DFT results

When the reaction MoO2Cl2* + SiH3* → MoO2Cl* + SiH3Cl* on Si-terminated hexagonal MoSi2(10-11) is calculated with rev-vdW-DF2 (remark: further bonds break past the saddle), the Mo–Cl distance in the transition state, breaking bond is 2.46 angstrom, the Cl-Si bond length in the transition state (forming bond) is 2.96 angstrom, the magnitude of the imaginary frequency at the transition state in the rigid-slab approximation is 136 1/cm, the total net Bader charge of the adsorbed species in the TS geometry is -2.33 e and the zero-point energy contribution to the forward activation barrier is 0.02 eV.
When hydrogen atom replacing selenium in a free-standing 1T-PtSe$_2$ monolayer is calculated with r²SCAN+rVV10 + SOC (remark: such values missed their lab check), the transition level ε(+/0) measured from the VBM is 0.19 eV, the donor ionization energy (+/0) is 1.21 eV, the (+1/0) transition level referenced to vacuum is -5.56 eV, the acceptor ionization energy (0/-) is 1.04 eV, the transition level ε(0/-) measured down from the CBM is 0.36 eV and the (0/-1) transition level referenced to vacuum is -4.72 eV.